First-principles data

At the r2SCAN meta-GGA level, MgZnO2 [R-3m] (+1% uniaxial strain along [0001]) shows an energy relative to the unstrained cell of 0.873 meV/atom and a uniaxial stress, positive in tension of 3.000 GPa.
At the MACE-MPA-0+D3(BJ) (machine-learned potential) level, Ga2TeSe [P3m1] (+1.6% biaxial strain in the (0001) plane, other dimensions held) shows an energy relative to the unstrained cell of 3.886 meV/atom and a mean in-plane stress, positive in tension of 1.403 GPa.
According to CHGNet 0.3.0 (machine-learned potential), YScAl2O6 [P-3m1, #164] (-2.4% biaxial strain in the (10-10) plane) has an energy relative to the unstrained cell of 9.861 meV/atom and a mean in-plane stress, positive in tension of -5.926 GPa.
At the PET-MAD-S 1.6+D3(BJ) (machine-learned potential) level, ZnHgSeTe [Pmm2, #25] (+4.5% biaxial strain in the (001) plane, other dimensions held) shows an energy relative to the unstrained cell of 34.13 meV/atom and a mean in-plane stress, positive in tension of 3.909 GPa.
According to MACE-MPA-0 (machine-learned potential), defect chalcopyrite HgGa2S4 [I-4, #82] (+1% biaxial strain in the (001) plane) has an energy relative to the unstrained cell of 0.615 meV/atom and a mean in-plane stress, positive in tension of 0.404 GPa.
At the MACE-MPA-0 (machine-learned potential) level, Ru4GeSi3 [R3, #146] (-1.5% uniaxial strain along [0001]) shows an energy relative to the unstrained cell of 3.176 meV/atom and a uniaxial stress, positive in tension of -5.119 GPa.
According to CHGNet 0.3.0 (machine-learned potential), Mn3Co2O5 [R-3m, #166] (-2.25% biaxial strain in the (11-20) plane) has an energy relative to the unstrained cell of 5.045 meV/atom and a mean in-plane stress, positive in tension of -3.468 GPa.
At the PET-MAD-S 1.6 (machine-learned potential) level, cubic Cs3AlF6 [Fm-3m] (+1% uniaxial strain along [110], other dimensions held) shows an energy relative to the unstrained cell of 0.320 meV/atom and a uniaxial stress, positive in tension of 0.520 GPa.
At the Stillinger-Weber (force field) level, CdZnSSe [Cm, #8] (+3% biaxial strain in the (010) plane, other dimensions held) shows an energy relative to the unstrained cell of 20.59 meV/atom and a mean in-plane stress, positive in tension of 4.412 GPa.
At the PET-OMat-S (machine-learned potential) level, Ga5As3Sb2 [R3m] (+2.4% biaxial strain in the (11-20) plane) shows an energy relative to the unstrained cell of 10.43 meV/atom and a mean in-plane stress, positive in tension of 2.543 GPa.
According to DFT (PBEsol), α-MgSO4 (-1% biaxial strain in the (001) plane) has an energy relative to the unstrained cell of 1.671 meV/atom and a mean in-plane stress, positive in tension of -2.037 GPa.
At the Stillinger-Weber (force field) level, Zn5SeTe4 [Imm2, #44] (+0.75% biaxial strain in the (001) plane) shows an energy relative to the unstrained cell of 0.798 meV/atom and a mean in-plane stress, positive in tension of 0.626 GPa.
At the PET-MAD-S 1.6 (machine-learned potential) level, InAlBi2 [P-4m2] (+1.6% biaxial strain in the (001) plane) shows an energy relative to the unstrained cell of 3.208 meV/atom and a mean in-plane stress, positive in tension of 0.912 GPa.
According to SevenNet-l3i5+D3(BJ) (machine-learned potential), Hf3SnS8 [P-3m1] (+3% biaxial strain in the (0001) plane, other dimensions held) has an energy relative to the unstrained cell of 19.70 meV/atom and a mean in-plane stress, positive in tension of 4.522 GPa.
At the DFT-LDA level, BaSrZr2O6 [P4/mmm, #123] (-4.5% biaxial strain in the (001) plane, other dimensions held) shows an energy relative to the unstrained cell of 91.09 meV/atom and a mean in-plane stress, positive in tension of -25.98 GPa.
According to MACE-MPA-0 (machine-learned potential), Ni2GeSi [P21/m, #11] (-1.2% biaxial strain in the (001) plane) has an energy relative to the unstrained cell of 2.527 meV/atom and a mean in-plane stress, positive in tension of -2.647 GPa.
According to MACE-MPA-0 (machine-learned potential), WMoAl10 [P312, #149] (-1% uniaxial strain along [11-20]) has an energy relative to the unstrained cell of 0.951 meV/atom and a uniaxial stress, positive in tension of -2.008 GPa.
At the MACE-MPA-0 (machine-learned potential) level, TaNi2 [I4/mmm, #139] (+0.75% biaxial strain in the (100) plane) shows an energy relative to the unstrained cell of 1.170 meV/atom and a mean in-plane stress, positive in tension of 1.848 GPa.
At the MACE-MPA-0 (machine-learned potential) level, GdPd3 [Pm-3m, #221] (+0.8% biaxial strain in the (110) plane) shows an energy relative to the unstrained cell of 1.421 meV/atom and a mean in-plane stress, positive in tension of 1.568 GPa.
According to PET-OMat-S (machine-learned potential), natisite-type Li2TiSiO5 (+1.5% biaxial strain in the (001) plane) has an energy relative to the unstrained cell of 2.906 meV/atom and a mean in-plane stress, positive in tension of 2.985 GPa.
At the PET-OMat-S (machine-learned potential) level, PbCdSeTe [R3m, #160] (+2.4% biaxial strain in the (10-10) plane, other dimensions held) shows an energy relative to the unstrained cell of 8.248 meV/atom and a mean in-plane stress, positive in tension of 1.524 GPa.
According to DFT (PBE), SrLuAl4Ge4 [P2/m, #10] (+0.8% biaxial strain in the (001) plane) (remark: doubtful) has an energy relative to the unstrained cell of 1.056 meV/atom.
According to rigid-ion Morse (force field), Mn2ZrTiO6 [R3, #146] (+0.75% biaxial strain in the (0001) plane) has an energy relative to the unstrained cell of 1.395 meV/atom and a mean in-plane stress, positive in tension of 2.503 GPa.
At the PET-MAD-S 1.6 (machine-learned potential) level, CuAu-I ordered InGaAs2 (+1.5% biaxial strain in the (001) plane, other dimensions held) shows an energy relative to the unstrained cell of 4.496 meV/atom and a mean in-plane stress, positive in tension of 1.820 GPa.